DFT results

At the PBEsol on r²SCAN+rVV10 geometries level, a free-standing (100) film of 6 cation layers cut from non-polar orthorhombic (Pbcn) ZrO2 (indexed on a 5.0 × 5.6 × 5.2 Å cell, with 1 HF taken up on each face per 29 Å² cell) (remark: not checked against measurements) shows a bulk energy difference ΔE, parent phase minus monoclinic (P21/c) phase of 159.5 meV per cation.